Computed values

crystal & space group & case & functional & remark & result \\
\hline
In & I4/mmm & (1 0 1)-oriented surface, 10.8 Å thick layer & DFT (PBE) & doubtful & density of states within about 0.2 eV of the Fermi level 0.408 states/eV per atom \\
TiTaSi₂ & R3̄m & (112̄0)-oriented surface, 7.2 Å thick layer & DFT (PBE) & - & density of states within about 0.2 eV of the Fermi level 0.781 states/eV per atom \\
WMo₂ & Fmmm & (0 1 0)-oriented surface, 6.7 Å thick layer & rev-vdW-DF2 & - & density of states within about 0.2 eV of the Fermi level 0.903 states/eV per atom \\
ordered TiGe₀.₅Si₁.₅ & C2 & - & DFT (r2SCAN) & - & density of states within about 0.2 eV of the Fermi level 0.346 states/eV per atom \\
1T-PtSe₂ & - & sheet, 4 monolayers & PBE+D3(BJ) & doubtful & density of states within about 0.2 eV of the Fermi level 0.177 states/eV per atom \\
3R-NbSe₂ & - & - & DFT (PBE) & - & density of states within about 0.2 eV of the Fermi level 0.864 states/eV per atom; mean Fermi velocity 2.632 10⁵ m/s \\
Ir & - & (111) film, about 11 Å thick, with Ru for the outermost Ir & DFT (r2SCAN) & - & density of states within about 0.2 eV of the Fermi level 1.078 states/eV per atom \\
Li₃Ag & P6₃/mmc & (0001)-oriented surface, 9.3 Å thick layer & WC & doubtful & density of states within about 0.2 eV of the Fermi level 0.235 states/eV per atom \\
ordered Hf₀.₂₅Zr₀.₇₅ & P6̄m2 & (112̄0)-oriented surface, 9.5 Å thick layer & DFT (r2SCAN) & doubtful & density of states within about 0.2 eV of the Fermi level 0.675 states/eV per atom \\
delta′-Ti₂N & - & (1 0 0)-oriented surface, 6.2 Å thick layer & AM05 & - & density of states within about 0.2 eV of the Fermi level 0.555 states/eV per atom \\
YB₁₂ & Fm3̄m & (0 0 1)-oriented surface, 11.2 Å thick layer & DFT (r2SCAN) & - & density of states within about 0.2 eV of the Fermi level 0.157 states/eV per atom \\
Na₂Au & I4/mcm & (1 0 1)-oriented surface, 6.5 Å thick layer & r2SCAN+SOC & - & density of states within about 0.2 eV of the Fermi level 0.293 states/eV per atom \\
Pt₃Al & I4/mcm & (1 0 1)-oriented surface, 4.5 Å thick layer & DFT (PBEsol) & - & density of states within about 0.2 eV of the Fermi level 0.875 states/eV per atom \\
MnZnTe₂ & P3̄m1 & (101̄0)-oriented surface, 3.6 Å thick layer & DFT-LDA & - & density of states within about 0.2 eV of the Fermi level 0.503 states/eV per atom; spin polarisation near the Fermi level 15.16 %; largest spin moment on one atom 4.289 μB \\
B31 NiSi & - & (1 0 0)-oriented surface, 13.0 Å thick layer & DFT-LDA & - & density of states within about 0.2 eV of the Fermi level 0.450 states/eV per atom \\
FeNiB₂ & Pmn2₁ & - & DFT-LDA & doubtful & density of states within about 0.2 eV of the Fermi level 0.376 states/eV per atom \\
Ag & Fm3̄m & (0 0 1)-oriented surface, 12.2 Å thick layer & SCC-DFTB (tight binding) & - & density of states within about 0.2 eV of the Fermi level 0.321 states/eV per atom \\
FeTeS & P21/c & (010) surface, 8.9 Å film & DFT (PBE) & doubtful & density of states within about 0.2 eV of the Fermi level 0.680 states/eV per atom \\
NbMoS₄ & Cm & sheet, 1 monolayer & revPBE & - & density of states within about 0.2 eV of the Fermi level 0.519 states/eV per atom \\
TaSTe & R3m & - & rVV10 & - & density of states within about 0.2 eV of the Fermi level 0.929 states/eV per atom; mean Fermi velocity 2.253 10⁵ m/s \\
ZnPt & - & (001) film, approximately 7 Å thick & DFT (PBE) & doubtful & density of states within about 0.2 eV of the Fermi level 0.369 states/eV per atom \\
Ti2SeS & Imm2 & (100) surface, 9.9 Å film & rVV10 & - & density of states within about 0.2 eV of the Fermi level 0.817 states/eV per atom \\
CoI₂ & P3̄m1 & sheet, 1 monolayer & DFT-LDA & - & density of states within about 0.2 eV of the Fermi level 0.909 states/eV per atom; spin polarisation near the Fermi level 92.74 %; largest spin moment on one atom 0.838 μB \\
FeB-type TiSi & - & - & DFT-LDA & - & density of states within about 0.2 eV of the Fermi level 0.303 states/eV per atom \\